Simulation summary

According to r²SCAN+rVV10, amorphous SiOxNy (O:N = 52:48) (remark: a learned potential made the glass) has a dens. of 2.768 g/cm³, a tensile modulus of 161 GPa, a mean number of nearest neighbours around a cation of 4.01, an avg. bond length of 1.691 Å and a formation energy of -1.93 eV atom⁻¹.